a-InGaZnO4, O atom (bonded to 2 Ga and 1 Zn; 3.30 Å from the defect) at an O vacancy holding one H (charge -1; as H on metal; the missing O was bonded to 2 In, 1 Ga and 1 Zn; nearest metals In at 1.6 Å, In at 2.0 Å, Zn at 2.2 Å, Ga at 3.3 Å and Ga at 3.4 Å) / r²SCAN (remark: not checked against measurements; a learned potential made the glass; metals trap two of the electrons, and in HSE06 such forms are almost never as stable as charge +1; without the cell's charged background, about 0.2 eV higher per unit of positive charge; with the core hole its sign may differ) / initial-state O 1s binding-energy shift (relative to its element's mean in the defect-free film) 0.18 eV / initial-state O 1s binding-energy shift (relative to the same atom without the defect) 0.11 eV
a-InGaZnO (In:Ga:Zn = 1:2:1), O atom (bonded to 2 In, 1 Ga and 1 Zn; 2.91 Å from the defect) at an O vacancy holding two H (charge +2; as one H on metal and a hydroxyl; the missing O was bonded to 1 Ga and 3 Zn; nearest metals Zn at 1.8 Å, Zn at 1.9 Å, Zn at 2.1 Å, Ga at 2.4 Å and In at 3.4 Å) / r²SCAN (remark: not checked against measurements; a learned potential made the glass; without the cell's charged background, about 0.2 eV higher per unit of positive charge; with the core hole its sign may differ) / initial-state O 1s binding-energy shift (relative to its element's mean in the defect-free film) 0.10 eV / initial-state O 1s binding-energy shift (relative to the same atom without the defect) 0.37 eV